Simulation summary

crystal, symmetry, system, theory, remark, result
the reaction RuF5* + H* → RuF4* + HF* on Ru(0001) precovered with 11.8 H per nm², -, 1.02 nm² cell, RPBE//rev-vdW-DF2, "only an estimate, as no saddle converged", activation energy Ea (reference: reactants adsorbed separately) 1.75 eV
α-cristobalite SiO2(101) with 4.9 single silanols per nm², -, "band of the Si-O stretch of OH bonded to Si (mixed with the motion of the slab's own bonds; the higher in wavenumber of 2 such; one mode per cell) at the reacting site after the step O-HfI3* + H2S → O-HfI2(SH)* + HI (earlier: HfI4 binds at O-H and loses I as HI), 1.6 nm² cell", DFT-PBEsol, "not checked against measurements; the product may have lower forms; rough, from few k-points", per-cell infrared absorption intensity summed over x and y in the surface plane 120 km/mol
gas-phase ion-pair formation e⁻ + MoOCl(NMe2) → MoOCl⁻ + NMe2⁺ (rearranged) + e⁻, -, -, ωB97M-V//ωB97X-D3(BJ), not checked against measurements; a ground state's spin is unsure, thermochemical reaction threshold ΔE(0 K) 7.53 eV
gaseous SnH2Me, -, name: dihydrido(methyl)tin, binary-encounter-Bethe (BEB) theory on G0W0 levels//ωB97X-D3(BJ), not checked against measurements, "electron-impact ionization rate constant (Maxwellian EEDF, Te = 2 eV) 5e-16 m³/s; electron-impact ionization rate constant (Maxwellian EEDF, Te = 3 eV) 3.2e-15 m³/s; electron-impact ionization rate constant (Maxwellian EEDF, Te = 5 eV) 1.7e-14 m³/s; electron-impact ionization rate constant (Maxwellian EEDF, Te = 10 eV) 7.5e-14 m³/s"
a-SiC:H with 42 at.% H (modeled as Si40C44H60), -, "reaction Si-CH3 + H2S → Si-SH + CH4 of one molecule with one Si-CH3 bond, at one 1.87 Å bond picked for a low transition state, with the attacked Si bonded to 1 H and 3 C, and the leaving C to 3 H and 1 Si at angles of 107°, 112° and 114° to the bond, at the transition state", r²SCAN+rVV10, the glass is a bond-switching model, q_Bader(attacked Si) 2.58 e; q_Bader(leaving C) -0.22 e; Bader charge q of the S from the incoming molecule -0.54 e; partial charge (Bader) on the transferred H 0.02 e
hexagonal boron nitride, -, "N_{B}-B_{N} pair, at the measured lattice, charge 0, atom: N with 2 B at 1.34 to 1.47 Å and 1 N at 1.43 Å, part of the defect", HSE06 ΔSCF on r²SCAN geometries, such values missed their lab check, "EB(N 1s) − EB(N 1s, perfect crystal) 1.07 eV"
"Ge(100)-(2×1) slab fully Br-capped at the dimers, one Br per dimer atom", -, "etch step F(g) → F (on its neighbour Ge), with none of the surface's bonds parted (the first reaction of F• near the Ge-Ge back bond of (*Ge)2GeBr2; once the site has reacted with 1 Br2), 1.28 nm² surface cell", HSE06-D3(BJ)//r²SCAN+rVV10, this method missed its lab check on barriers; a barrierless path may exist; another bond may react more easily; includes the strain of a crowded layer; its electronic state is in doubt; one ligand starts as a bridge to another atom; semilocal DFT tends to lower or remove radicals' barriers; the etchant has already bound at the start; the saddle covers only part of the step; the saddle may be that of another motion, "transition-state energy relative to the final state, ETS − EFS 0.21 eV"
the reaction SiI3N(C(CH3)(NCH3))(CH3)* → SiI2N(C(CH3)(NCH3))(CH3)* + I* on Ni/Si-terminated NiSi(010) (axes b < a < c), -, -, harmonic transition-state theory on r²SCAN+rVV10//rev-vdW-DF2, the same calculation in rev-vdW-DF2 missed its lab check on barriers, "log₁₀(k_−1/s⁻¹), reverse step, per site with θ = 1 for each reacting adsorbate, T = 300 °C -5.1; log10 of the reactive sticking coefficient at 300 °C 0.0"
a single Pt adatom at a close-packed step of Al(100), -, -, transition-state theory on r²SCAN+rVV10, "this method missed its lab check on barriers; the prefactor is assumed, and may be tenfold off", edge-diffusion jump rate per path along the base of the step at 25 °C 0.078 s⁻¹; edge-diffusion jump rate per path along the base of the step at 100 °C 43 s⁻¹; edge-diffusion jump rate per path along the base of the step at 250 °C 56000 s⁻¹; edge-diffusion jump rate per path along the base of the step at 400 °C 3e+06 s⁻¹
beta-silicon nitride, -, "V_{N}-Al_{Si} pair, on N bonded to 3 Si at 1.74 Å on average, magnetization 1 μB per cell at charge -1 and 0 μB per cell at charge -2", DD-r²SCAN, the pair isn't bound at some charges, total mass-weighted distortion ΔQ (-1/-2) 1.53 amu^½ Å; largest single-atom relaxation between charge states -1 and -2 0.20 angstrom
hydroxylated α-Al2O3 (0001) facet with bridge-bonded OH at a surface concentration of 15.3/nm², -, "intact adsorbed SiMe3(NHSiMe3), θ = 0.73 nm⁻²", r²SCAN on r²SCAN+rVV10 geometries, -, ΔVL on adsorption with respect to the adsorbate-free substrate 0.25 eV
"Cu(100) surface, no adsorbates or surface termination groups", -, "reaction N2H4 → NH2* + NH2* (dissociative adsorption), 1.01 nm² surface cell", transition-state theory on rev-vdW-DF2//r²SCAN+rVV10, r2SCAN+rVV10 missed its lab check on barriers, "log10 of the gas-surface reaction rate in s⁻¹ per free site at a reactant gas pressure of 1 Torr and 200 °C 4.7; log10 of the gas-surface reaction rate in s⁻¹ per free site at a reactant gas pressure of 1 Torr and 300 °C 4.4; log10 of the gas-surface reaction rate in s⁻¹ per free site at a reactant gas pressure of 1 Torr and 400 °C 4.2; log10 of the surface reaction rate constant in s⁻¹, starting from the adsorbed state, at 100 °C 4.6; log10 of the surface reaction rate constant in s⁻¹, starting from the adsorbed state, at 200 °C 6.6; log10 of the surface reaction rate constant in s⁻¹, starting from the adsorbed state, at 300 °C 7.9"
surface reaction MoO2F2_ads → MoOF2_ads + O_ads on Mo(110) with 10.7 × 10¹⁴ cm⁻² of preadsorbed NH, -, surface cell area 1.12 nm², rev-vdW-DF2, "the barrier may be too high, as the path starts above the reactants' lowest state; the saddle has no imaginary mode on a rigid slab; the layer rearranges into a higher form than its reference, and a lower one may exist; the saddle is mainly another motion than the bond's breaking", r(Mo···O) of the scissile bond in the transition structure 1.88 angstrom; net adsorbate charge at the transition state from Bader analysis -1.76 e; zero-point energy contribution to the forward activation barrier 0.00 eV
SiH2CH3/Si-terminated Mo3Si(110) with an C precoverage of 11.1 nm⁻², -, surface cell area 1.35 nm², RPBE//rev-vdW-DF2, the same calculation in rev-vdW-DF2 missed its lab check on clean surfaces; the surface itself rearranges; the layer rearranges into a lower form than its reference; may include a further rebuilding of the surface, "formation energy relative to CH4(g), SiH4(g) and H2(g) 0.09 eV; ΔΔE_ads vs. clean surface (positive = weaker binding) 0.50 eV"
CH3/Al-terminated Al3Ta(110) with an I precoverage of 5.7 nm⁻², -, surface cell area 1.4 nm², RPBE//rev-vdW-DF2, "the same calculation in rev-vdW-DF2 missed its lab check on clean surfaces; the layer rearranges into a higher form than its reference, and a lower one may exist", "adsorption energy, with more negative values meaning stronger binding -0.98 eV; ΔΔE_ads vs. clean surface (positive = weaker binding) 0.82 eV"
gas-phase dissociative ionization e⁻ + Sn(MeCp)2 → Sn(MeCp) + MeCp⁺ + 2 e⁻, -, -, PBE0-D3(BJ)//ωB97X-D3(BJ), not checked against measurements; a ground state's spin is unsure, thermochemical reaction threshold ΔE(0 K) 10.53 eV
"indium gallium oxide (amorphous, 1 In per 2 Ga)", -, "Ga atom (bonded to 6 O; 3.71 Å from the defect) at an O vacancy (charge +2; the missing O was bonded to 1 In and 2 Ga; nearest metals Ga at 1.7 Å, Ga at 2.0 Å, In at 2.5 Å, Ga at 3.0 Å and Ga at 3.0 Å)", LAK on r²SCAN geometries, such values missed their lab check; a learned potential made the glass, ⁷¹Ga quadrupolar coupling constant C_Q -12.0 MHz
alpha-SnO, P4/nmm, "Y on Sn's site next to Y on Sn's site, charge +2, atom: Y with 5 O at 2.19 to 2.29 Å, part of the defect", DFT (r2SCAN), -, net Bader charge on Y in the ground state 2.18 e
amorphous InGaZnO4 with 6.9 OH per nm², -, "band of the Ga-O stretch of OH bonded to Ga (one mode per cell) at the reacting site before the step O-H* + O-SiH2(NEt2)* → (O)2SiH2* + HNEt2 (earlier: SiH2(NEt2)2 binds at O-H and loses NEt2 as HNEt2), 1.2 nm² cell", rev-vdW-DF2, "one small patch, and a learned potential made the glass", average interatomic distance in the bonds that stretch 1.841 angstrom
pristine (-111) facet of m-ZrO2, -, "surface Zr atom (bonded to 6 O, and to N of the adsorbate; 1.1 Å below the adsorbate-free surface's top heavy atom) beside intact adsorbed NH3, θ = 0.75 nm⁻²", r²SCAN ΔSCF on r²SCAN+rVV10 geometries, "its lab check passed, but had no case like this; less sure for a transition metal in a compound", "Zr 3d5/2 core-level shift with respect to the substrate line 0.19 eV; Zr 3d5/2 XPS shift due to initial-state effects, measured from the substrate's own peak 0.12 eV; core-hole screening contribution to the Zr 3d5/2 BE shift relative to the substrate signal 0.07 eV"
"aqueous cleavage of the Si-O bond of Si-OH at a corner of the cage Si4O6, whose other corners bear H (a cluster model of SiO2) by HF", -, "extra explicit waters: 3, etchant: 1 M, mechanism: associative", r²SCAN-D4/SMD//B3LYP-D4, this method missed its lab check, "activation free energy at 25 °C (largest rise from the reactants or any earlier minimum) 39.7 kJ mol⁻¹; log10 k (Eyring, per bond, k in s⁻¹, 25 °C, 1 M etchant) 5.8"
wurtzite AlN, P63mc, "As on Al's site, net spin 0 μB at charge 0 and 1 μB at charge -1", HISS, "one charge is never the lowest (negative U); the carrier changes its orbital on the way; such barriers missed their lab check, and real ones can be far lower", Marcus barrier height for electron trapping at the defect with charge 0 0.01 eV; Marcus activation energy for hole capture by the defect in charge state -1 1.76 eV
Pt2Si, I4/mmm, "free-standing 0.8 nm diameter [110] nanowire, 18 atoms per repeat, as Pt12Si6, 300 K, current along the wire", PBEsol on rescaled r²SCAN geometries, not checked against measurements, ballistic electrical conductance for a chemical potential shift of -0.2 eV 3.02 G₀; ballistic electrical conductance for a chemical potential shift of -0.1 eV 1.54 G₀; ballistic electrical conductance for a chemical potential shift of +0.1 eV 2.05 G₀; ballistic electrical conductance for a chemical potential shift of +0.2 eV 2.48 G₀
"indium zinc oxide (amorphous, 2 In per 1 Zn)", -, "In atom (bonded to 5 O at 2.02 to 2.30 Å), sample 7, generated by quenching, no defect introduced", LAK on r²SCAN geometries, "such values missed their lab check, which had only other elements; a learned potential made the glass", ¹¹⁵In C_Q -211 MHz